First-principles data

| Formula | Space group | System | Method | Remark | Result |
|---|---|---|---|---|---|
| rhombohedral S3Ti2 | R-3 | under uniaxial strain of -1.5% in the [11-20] direction | PET-OMAD-S (machine-learned potential) | - | volume 17 A^3/atom |
| CdHfF6 | P4/mmm | -0.75% biaxial strain in the (001) plane | GGA-PBEsol | - | volume 19 A^3/atom |
| monoclinic CoGe2 | C2/m | - | optB86b-vdW | doubtful: it includes the strain energy of another functional's geometry | heat of formation -0.1 eV per atom |
| orthorhombic Ge5In2Sn3Sr4Zn6 | Fmm2 | biaxial ε∥ = -1.5%, (001) plane | r²SCAN | - | strain energy Es 4.109 meV/atom; mean in-plane normal stress in the tension-positive convention -1.957 GPa |
| orthorhombic C4H10NO5Re | Pca2_1 | - | vdW-DF-cx | - | calculated lowest direct band-gap energy E_dir 3.849 eV |
| Ta2Au3 | I4/mmm | +1% uniaxial strain along [100] | r²SCAN | - | volume 17 A^3/atom |
| orthorhombic Ge11Si | C222 | - | GGA-PBEsol | - | volume 23 A^3/atom |
| Ag2InSbSe4 | Ama2 | - | vdW-DF2 | doubtful: it includes the strain energy of another functional's geometry | heat of formation -0.2 eV per atom |
| TaV2Ge2 | P4/mbm | +2% uniaxial strain along [100], other dimensions held | r²SCAN | - | average nearest-neighbor distance ⟨dNN⟩ 2.551 angstrom; shortest bond length from Ta to its first coordination sphere 2.631 angstrom; d_max from Ta to its first coordination shell 2.660 angstrom |
| tetragonal Al2CaSb | P4/mmm | - | HSE | doubtful | average band velocity magnitude at EF 6.694 10⁵ m/s |
| orthorhombic MgPbSnTe3 | Imm2 | biaxial ε∥ = +1%, (100) plane | HSE | - | unit cell dimension a 4.394 angstrom; b lattice parameter 6.407 angstrom; c-axis lattice parameter 13.43 angstrom; ρ 6.437 g/cm³; average nearest-neighbor distance ⟨dNN⟩ 3.051 angstrom; shortest bond length from Sn to its first coordination sphere 3.075 angstrom |
| ZrCrNi4Te6 | Pm | on the lattice of ZrTiNi4Te6 | r2SCAN+rVV10 | doubtful | average nearest-neighbor distance ⟨dNN⟩ 2.552 angstrom; average Cr-site bond length (10 nearest neighbors) 2.793 angstrom |